DFT results

Experiment gives unstrained CuSe (P63/mmc) a density of 5.99 g/cm³ (298 K). According to GGA-PBEsol, beta-copper monoselenide (-0.8% biaxial strain parallel to (001)) has a lattice constant a of 3.832 Å, a lattice constant b of 6.952 Å, a lattice constant c of 16.89 Å, a density of 6.312 g/cm³, a mean distance to the nearest neighbour of 2.325 Å and a shortest distance from Se to its first shell of neighbours of 2.252 Å.
At the GGA-PBEsol level, Au4GaPb [R3] shows a lattice constant a of 5.460 Å, a lattice constant c of 13.58 Å, a density of 15.13 g/cm³, a mean distance to the nearest neighbour of 2.777 Å, a shortest distance from Ga to its first shell of neighbours of 2.729 Å and a longest distance from Ga to its first shell of neighbours of 2.729 Å.